Computed values

With PBE0-D3(BJ) on r2SCAN+rVV10 geometries, we obtain for the reaction P-O + NH3 → P-NH2 + H-O of one molecule with one P-O bond in BPSG dielectric containing three boron and two phosphorus atoms per 14 silicon atoms (represented by Si28B6P4O75) (at one 1.58 Å bond picked for a low transition state and for a low product, with the attacked P bonded to 4 O, and the leaving O to 1 P and 1 Si at an angle of 122° to the bond) (remark: the glass is a bond-switching model) a calculated band gap at Γ of the host cell before the molecule is added of 7.63 eV, a calculated reactant-state energy gap of the cell at the Gamma point (molecule alongside) of 7.69 eV, a calculated zone-centre energy gap of the cell at the reaction's saddle point of 6.84 eV and a calculated supercell band gap at Γ in the product state of 7.66 eV.
Calculations on the reaction Al-N + HCl → Al-Cl + H-N of one molecule with one Al-N bond in AlN in the amorphous state (at one 1.86 Å bond picked for a low transition state and for a low product, with the attacked Al bonded to 4 N, and the leaving N to 4 Al at angles of 86°, 107° and 162° to the bond) with PBE0-D3(BJ) on r2SCAN+rVV10 geometries (remark: a learned potential made the glass; the molecule falls apart with no barrier; the attacked bond doesn't fully break) yield a calculated supercell band gap at Γ in the product state of 4.32 eV.
With r2SCAN+rVV10, we obtain for the reaction Hf-O + HBr → Hf-Br + H-O of one molecule with one Hf-O bond in HfO2 in the amorphous state (single 1.92 Å bond picked for low TS energy, attacked Hf 7-fold coordinated by O, leaving O 2-fold coordinated by Hf, bond angle at that O 113°) (remark: a learned potential made the glass; the molecule falls apart with no barrier; the attacked bond doesn't fully break) a calculated supercell band gap at Γ in the product state of 3.99 eV.
With r2SCAN+rVV10, we obtain for the reaction Se-Se + HF → Se-F + H-Se of one molecule with one Se-Se bond in amorphous GeSe2 (at one 2.36 Å bond picked as typical, with the attacked Se bonded to 1 Se and 1 Ge, and the leaving Se to 1 Ge and 1 Se at an angle of 98° to the bond) (remark: a learned potential made the glass; the attacked bond doesn't fully break) a calculated supercell band gap at Γ in the product state of 1.02 eV.
Calculations on the reaction Si-O + H2O → Si-OH + H-O of one molecule with one Si-O bond in Si4O5N2 in the amorphous state (one bond chosen as representative, 1.61 Å long, coordination 3 O + 1 N at the attacked Si and 2 Si at the leaving O, angle at that O 149°) with r2SCAN+rVV10 (remark: a learned potential made the glass) yield a calculated band gap at Γ of the host cell before the molecule is added of 4.91 eV, a calculated reactant-state energy gap of the cell at the Gamma point (molecule alongside) of 4.94 eV, a calculated zone-centre energy gap of the cell at the reaction's saddle point of 4.51 eV and a calculated supercell band gap at Γ in the product state of 4.78 eV.
With PBE0-D3(BJ) on r2SCAN+rVV10 geometries, we obtain for the reaction B-C + HF → B-F + H-C of one molecule with one B-C bond in amorphous SiBCN with 8% H (modelled as Si28B24N54C8H10) (at one 1.59 Å bond picked for a low transition state, with the attacked B bonded to 2 N and 1 C, and the leaving C to 3 B and 1 Si at angles of 99°, 116° and 126° to the bond) (remark: the glass is a bond-switching model; this glass's gap and easiest reactions may be those of defects) a calculated band gap at Γ of the host cell before the molecule is added of 4.09 eV, a calculated reactant-state energy gap of the cell at the Gamma point (molecule alongside) of 4.12 eV, a calculated zone-centre energy gap of the cell at the reaction's saddle point of 4.17 eV and a calculated supercell band gap at Γ in the product state of 4.06 eV.
Calculations on the reaction Si-N + HBr → Si-Br + H-N of one molecule with one Si-N bond in hydrogenated amorphous silicon carbonitride (SiCN:H) with 39% H (modelled as Si36N22C28H54) (at one 1.77 Å bond picked as typical, with the attacked Si bonded to 3 N and 1 C, and the leaving N to 3 Si at angles of 118° and 122° to the bond) with PBE0-D3(BJ) on r2SCAN+rVV10 geometries (remark: the glass is a bond-switching model) yield a calculated band gap at Γ of the host cell before the molecule is added of 5.49 eV and a calculated supercell band gap at Γ in the product state of 5.64 eV.
With PBE0-D3(BJ) on r2SCAN+rVV10 geometries, we obtain for the reaction Si-O + H2O → Si-OH + H-O of one molecule with one Si-O bond in methyl-terminated OSG (SiCOH) with Me/Si = 1.0 (Si22C22O33H66 cell) (scission of one 1.62 Å bond chosen for its low-lying transition state, with 3 O and 1 C around the attacked silicon and 2 Si subtending 152° at the leaving oxygen) (remark: the glass is a bond-switching model) a calculated band gap at Γ of the host cell before the molecule is added of 7.65 eV, a calculated reactant-state energy gap of the cell at the Gamma point (molecule alongside) of 7.64 eV, a calculated zone-centre energy gap of the cell at the reaction's saddle point of 7.56 eV and a calculated supercell band gap at Γ in the product state of 7.70 eV.
With PBE0-D3(BJ) on r2SCAN+rVV10 geometries, we obtain for the reaction Ge-O + H2 → Ge-H + H-O of one molecule with one Ge-O bond in GeO2 in the amorphous state (attack at the Ge of one GeO4 unit, 1.76 Å bond taken as typical, leaving O shared by 2 Ge with a bridging angle of 126°) (remark: a learned potential made the glass; reducing the cations instead may be far more favourable) a calculated zone-centre energy gap of the cell at the reaction's saddle point of 4.92 eV and a calculated supercell band gap at Γ in the product state of 5.73 eV.
Calculations on the reaction Si-O + NH3 → Si-NH2 + H-O of one molecule with one Si-O bond in OH-containing amorphous SiO2 (OH/Si molar ratio 1/6, cell composition Si36O75H6) (attack at the Si of one SiO4 unit, 1.61 Å bond taken as typical, leaving O shared by 2 Si with a bridging angle of 134°) with PBE0-D3(BJ) on r2SCAN+rVV10 geometries (remark: the glass is a bond-switching model) yield a calculated band gap at Γ of the host cell before the molecule is added of 8.18 eV, a calculated reactant-state energy gap of the cell at the Gamma point (molecule alongside) of 6.20 eV, a calculated zone-centre energy gap of the cell at the reaction's saddle point of 6.48 eV and a calculated supercell band gap at Γ in the product state of 6.40 eV.
With PBE0-D3(BJ) on r2SCAN+rVV10 geometries, we obtain for the reaction Si-H + HF → Si-F + H2 of one molecule with one Si-H bond in hydrogenated amorphous silicon carbide (a-SiC:H, 42 at.% H, Si40C44H60 cell) (H bound to 1 Si is displaced from Si with 1 H and 3 C ligands, at a single representative 1.51 Å bond) (remark: the glass is a bond-switching model) a calculated band gap at Γ of the host cell before the molecule is added of 4.57 eV, a calculated reactant-state energy gap of the cell at the Gamma point (molecule alongside) of 4.56 eV, a calculated zone-centre energy gap of the cell at the reaction's saddle point of 4.55 eV and a calculated supercell band gap at Γ in the product state of 4.56 eV.
Calculations on the reaction Si-N + HF → Si-F + H-N of one molecule with one Si-N bond in amorphous SiN:H containing 20 at.% hydrogen (modeled as Si44N62H26) (attack at the Si of one SiN4 unit, on a typical 1.76 Å bond whose leaving N is linked to 1 H and 2 Si at 103° and 121° to it) with r2SCAN+rVV10 (remark: the glass is a bond-switching model) yield a calculated band gap at Γ of the host cell before the molecule is added of 4.42 eV and a calculated reactant-state energy gap of the cell at the Gamma point (molecule alongside) of 4.42 eV.
Calculations on the reaction La-O + H2O → La-OH + H-O of one molecule with one La-O bond in LaAlO3 in the amorphous state (attack at La in 7-fold O coordination, breaking a typical 2.67 Å bond to O, which has 1 Al and 3 La nearest neighbors and bond angles of 100°, 102° and 103° with that bond) with PBE0-D3(BJ) on r2SCAN+rVV10 geometries (remark: a learned potential made the glass) yield a calculated band gap at Γ of the host cell before the molecule is added of 6.00 eV.
Calculations on the reaction Si-F + NH3 → Si-NH2 + HF of one molecule with one Si-F bond in fluorosilicate glass (SiOF) with 7% F (modelled as Si36F8O68) (at one 1.58 Å bond picked as typical, with the attacked Si bonded to F at 1.58, O at 1.60, O at 1.62 and O at 1.62 Å, and the leaving F to 1 Si) with PBE0-D3(BJ) on r2SCAN+rVV10 geometries (remark: the glass is a bond-switching model) yield a calculated band gap at Γ of the host cell before the molecule is added of 8.41 eV, a calculated reactant-state energy gap of the cell at the Gamma point (molecule alongside) of 6.64 eV, a calculated zone-centre energy gap of the cell at the reaction's saddle point of 7.98 eV and a calculated supercell band gap at Γ in the product state of 6.78 eV.
With r2SCAN+rVV10, we obtain for the reaction Ge-S + HF → Ge-F + H-S of one molecule with one Ge-S bond in GeS2 in the amorphous state (site selected for a low-lying product state, Ge–S distance 2.14 Å, first shell of 3 S for the attacked Ge and 2 Ge for the leaving S, Ge–S–Ge = 100°) (remark: a learned potential made the glass) a calculated band gap at Γ of the host cell before the molecule is added of 1.50 eV.
With PBE0-D3(BJ) on r2SCAN+rVV10 geometries, we obtain for the reaction Zr-O + NH3 → Zr-NH2 + H-O of one molecule with one Zr-O bond in ZrO2 in the amorphous state (single typical site: bond length 2.04 Å, Zr under attack with 6 O neighbors, departing O with 3 Zr neighbors and angles to the bond of 106° and 142°) (remark: a learned potential made the glass; the molecule splits at another bond first; the attacked bond doesn't fully break) a calculated supercell band gap at Γ in the product state of 5.52 eV.
Calculations on the reaction Si-N + H2 → Si-H + H-N of one molecule with one Si-N bond in amorphous Si2N2O (at one 1.77 Å bond picked for a low transition state, with the attacked Si bonded to 4 N, and the leaving N to 3 Si at angles of 120° and 132° to the bond) with r2SCAN+rVV10 (remark: a learned potential made the glass; the highest of 2 saddles) yield a calculated zone-centre energy gap of the cell at the reaction's saddle point of 3.85 eV.
With PBE0-D3(BJ) on r2SCAN+rVV10 geometries, we obtain for the reaction In-O + H2O → In-OH + H-O of one molecule with one In-O bond in In2O3 in the amorphous state (one scissile bond of 2.02 Å selected for a low-lying transition state, with 6 O around the target In and 3 In around the leaving O, whose other bonds are at 98° and 138° to it) (remark: a learned potential made the glass; the attacked bond doesn't fully break) a calculated zone-centre energy gap of the cell at the reaction's saddle point of 2.89 eV and a calculated supercell band gap at Γ in the product state of 2.94 eV.
Calculations on the reaction C=C + H2O → C(OH)-CH of one molecule with one C=C bond in a-C:H network whose H atomic fraction is 36% (represented by C96H54) (at one 1.33 Å bond picked as typical, with the attacked C bonded to 3 C, and the double bond's other C to 3 C at angles of 108° and 125° to the bond) with PBE0-D3(BJ) on r2SCAN+rVV10 geometries (remark: the glass is a bond-switching model) yield a calculated band gap at Γ of the host cell before the molecule is added of 4.30 eV, a calculated reactant-state energy gap of the cell at the Gamma point (molecule alongside) of 4.31 eV and a calculated supercell band gap at Γ in the product state of 4.26 eV.
Calculations on the reaction Ga-O + H2O → Ga-OH + H-O of one molecule with one Ga-O bond in amorphous Ga2O3 (at one 1.79 Å bond picked for a low product, with the attacked Ga bonded to 4 O, and the leaving O to 2 Ga at an angle of 103° to the bond) with r2SCAN+rVV10 (remark: a learned potential made the glass) yield a calculated band gap at Γ of the host cell before the molecule is added of 2.60 eV and a calculated reactant-state energy gap of the cell at the Gamma point (molecule alongside) of 2.57 eV.
With PBE0-D3(BJ) on r2SCAN+rVV10 geometries, we obtain for the reaction Si-O + H2O → Si-OH + H-O of one molecule with one Si-O bond in amorphous ZrSiO4 (at one 1.67 Å bond picked as typical, with the attacked Si bonded to 4 O, and the leaving O to 1 Si and 2 Zr at angles of 126° and 129° to the bond) (remark: a learned potential made the glass; the attacked bond doesn't fully break) a calculated zone-centre energy gap of the cell at the reaction's saddle point of 6.15 eV and a calculated supercell band gap at Γ in the product state of 6.14 eV.
With r2SCAN+rVV10, we obtain for the reaction La-O + HF → La-F + H-O of one molecule with one La-O bond in amorphous La2Si2O7 (at one 2.38 Å bond picked for a low transition state, with the attacked La bonded to 6 O, and the leaving O to 1 Si and 2 La at angles of 105° and 138° to the bond) (remark: a learned potential made the glass) a calculated band gap at Γ of the host cell before the molecule is added of 4.51 eV.
With PBE0-D3(BJ) on r2SCAN+rVV10 geometries, we obtain for the reaction Si-CH3 + NH3 → Si-NH2 + CH4 of one molecule with one Si-CH3 bond in organosilicate glass (SiCOH) with two methyl groups to three Si (modelled as Si27C18O45H54) (at one 1.84 Å bond picked as typical, with the attacked Si bonded to 3 O and 1 C, and the leaving C to 3 H and 1 Si at angles of 109°, 111° and 113° to the bond) (remark: the glass is a bond-switching model) a calculated band gap at Γ of the host cell before the molecule is added of 7.97 eV, a calculated reactant-state energy gap of the cell at the Gamma point (molecule alongside) of 6.91 eV, a calculated zone-centre energy gap of the cell at the reaction's saddle point of 6.78 eV and a calculated supercell band gap at Γ in the product state of 7.23 eV.
With PBE0-D3(BJ) on r2SCAN+rVV10 geometries, we obtain for the reaction Ti-O + H2O → Ti-OH + H-O of one molecule with one Ti-O bond in SrTiO3 in the amorphous state (at one 1.96 Å bond selected for low product energy, attacked Ti coordinated by 5 O, leaving O by 2 Ti and 1 Sr, its other bonds at 103° and 121° to the breaking bond) (remark: a learned potential made the glass; the attacked bond doesn't fully break) a calculated zone-centre energy gap of the cell at the reaction's saddle point of 5.62 eV and a calculated supercell band gap at Γ in the product state of 5.56 eV.